We ran HSE06 on r2SCAN geometries on a Ga atom (neighbours O at 1.81, 1.85 and 1.99 Å; H at 1.55 Å; nearest metal Zn at 2.70 Å; 1.55 Å from the defect) at interstitial H (charge -1; as H on metal; nearest metals Ga at 1.6 Å, Zn at 3.0 Å, In at 3.0 Å, Zn at 3.1 Å and Ga at 3.2 Å) in a-InGaZnO₄ obtained at a quenching rate of 270 K ps⁻¹ (remark: such values missed their lab check; a learned potential made the glass; usually not the lowest form at this charge; includes a lasting rearrangement of the glass) and found that its ⁷¹Ga quadrupolar coupling constant C_Q is 34.8 MHz and its η (EFG) is 0.67.